Computed values

formula & symmetry & system & measured & method & remark & computed band gap [eV] \\
\hline
Pd6ZnSi(100) surface & I4/mmm & 4.0 Å film & - & HSE & - & 0.00 \\
Sc2HfNiCu2Al3(010) surface & Amm2 & 17.9 Å film & - & r²SCAN & - & 0.00 \\
IrPTe & Pmn2_1 & - & - & SOGGA & - & 0.35 \\
PtAg3 & Pm-3m & - & - & TM & - & 0.00 \\
ZrGe & C2/c & - & ZrGe (Pnma): band gap 0 eV (metallic, no gap) & TPSS & - & 0.00 \\
Bi2SbAs5Te6 & Pm & - & - & SCAN+rVV10 & doubtful: it relaxed to a cell whose proportions differ from the given one's by over 8% & 0.00 \\
Sc3Ta2NbC6(010) surface & C2/m & 9.5 Å film & - & HSE & - & 0.00 \\
KBaSb & F-43m & (110) surface, 8.6 Å film & - & HISS & - & 1.20 \\
FeNiSe4 & C2/m & sheet, 1 layer & - & LDA & - & 0.00 \\
Ba2CdP2 & Ibam & - & - & r²SCAN & - & 1.08 \\
YSc2Pd4Zn(11-20) surface & R-3m & 4.6 Å film & - & GGA-PBEsol & - & 0.00 \\
CaAs2 & P21/m & - & - & GGA-PBEsol & - & 0.00 \\
InAl2As3(100) surface & Pmn2_1 & 12.3 Å film & - & HSE & - & 1.74 \\
VRh3 & Pm-3m & (311) surface, 6.8 Å film & - & HSE12s & - & 0.00 \\
SrMgHfPt2(100) surface & I-4m2 & 4.3 Å film & - & HISS+SOC & - & 0.00 \\
In2Se & Cmcm & (001) surface, 9.0 Å film & - & HSE & - & 0.00 \\